First-principles data

cubic In2O3, vacant In site, charge 0, spin 1/2, on the In site with 6 O at a mean 2.19 Å, about C2 symmetry, nucleus: In with 5 O at 2.05 to 2.21 Å, 3.16 Å from the atom with the most spin, mean of 2 alike | HSE (remark: the isotropic part lacks core polarization) | ¹¹⁵In isotropic hyperfine constant: -7.19 MHz | anisotropic ¹¹⁵In hyperfine interaction constant b (A∥ = a + 2b): 0.36 MHz
InGaZnO4 in P2/m, S on O's site, Ga and Zn ordered in rows, charge +1, spin 1/2, on the O site with 2 Ga and 2 Zn at a mean 2.03 Å, about Cs symmetry, nucleus: In with 6 O at 2.12 to 2.26 Å, 3.38 Å from the atom with the most spin | PBEsol on HSE06 geometries (remark: this charge is never the stable one; the isotropic part lacks core polarization) | ¹¹⁵In isotropic hyperfine constant: -13.7 MHz | anisotropic ¹¹⁵In hyperfine interaction constant b (A∥ = a + 2b): -0.26 MHz